First-principles data

## GeSbTe3 (R-3)
r²SCAN+SOC results
remark: The undoped crystal's own electrons and holes change the coefficient by 10 μV/K or more up to 10¹⁸ per cm³ at 300 K, up to 10¹⁹ at 600 K and up to 10²⁰ at 900 K, and the second set's often at heavier doping and lower temperature too. Those values, of which some even have their sign reversed, hang on the gap, and on giving electrons and holes the same relaxation time. r2SCAN usually makes a gap too narrow. HSE06 gives these bands a gap of 0.34 eV
intrinsic carrier concentration at 300 K: 5e+16 cm⁻³
intrinsic carrier concentration at 600 K: 1.6e+18 cm⁻³
intrinsic carrier concentration at 900 K: 9.3e+18 cm⁻³

## BiSbTe (#62)
r²SCAN+SOC results
remark: The undoped crystal's own electrons and holes change the coefficient by 10 μV/K or more up to 10²⁰ per cm³ at 300 K, up to 10²⁰ at 600 K and up to 10²¹ at 900 K, and the second set's often at heavier doping and lower temperature too. Those values, of which some even have their sign reversed, hang on the overlap, and on giving electrons and holes the same relaxation time. r2SCAN can close a real gap. HSE06 gives these bands no gap
intrinsic carrier concentration at 300 K: 5.9e+19 cm⁻³
intrinsic carrier concentration at 600 K: 1.1e+20 cm⁻³
intrinsic carrier concentration at 900 K: 1.8e+20 cm⁻³